Computed values

adsorbate-free Cu(100), O atom (bonded to O, and to 2 Cu of the surface; one of 2 alike) of intact adsorbed O3, adsorbate coverage of 0.99 per nm²; r2SCAN ΔSCF on r2SCAN+rVV10 geometries (remark: not checked against measurements; at best metastable, as a reacted form is lower); O 1s XPS BE shift (ref. O bonded to O in O3 gas, adsorbate-free surface WF added): -6.31 eV; initial-state contribution to the O 1s core-level shift relative to O bonded to O in gas-phase O3 (work function of the adsorbate-free surface added): -1.84 eV; final-state term of the O 1s CLS (ref. O bound to O in gas-phase O3, adsorbate-free surface WF added): -4.47 eV
bare Ge(100), with buckled dimers (p(2×2)), O atom (in MoO2; bonded to Mo) of the adsorbed product of the step MoO2Cl* → MoO2* + Cl* (earlier: MoO2Cl2 dissociates at its bond to Cl), coverage 0.78 per nm²; PBEsol ΔSCF on r2SCAN+rVV10 geometries (remark: not checked against measurements; the product may have lower forms; less sure, as electrons probably drifted into a level that the hole pulls down); O 1s XPS chemical shift referenced to the O atom bonded to Mo in the free MoO2Cl2 molecule: -3.49 eV